DFT results

OFR2 gives NaNbO3 [P4mm] a theoretical band gap E_g of 1.78 eV. Measurements on NaNbO3 (Pbcm) find a band gap of 3.4 eV (photoconductivity).

OFR2 gives TiNbCN [P21/m] an E_f of -1.28 eV atom⁻¹.

HSE06 hybrid DFT gives Tl2MgSiS4 [I-42m] (remark: without LO-TO splitting) a highest phonon wavenumber at q = 0 (without LO–TO splitting) of 519 cm^-1.

r2SCAN meta-GGA gives LiYS2 [I4_1/amd] (biaxially strained by -1.6% in the (001) plane) an out-of-plane strain ε_⊥ for the (001) orientation of 1.400 %.